Task: estimate the DFT-r2SCAN result for Ti2CaO4 (space group #63) (strained +4.5% in shear between [100] and [001]).
Answer: theoretical electronic band gap 0.00 eV

Task: estimate the PET-OMAD-S (machine-learned potential) result for Hf2LaKO6 (space group #38).
Answer: volume 13.8 Å3/atom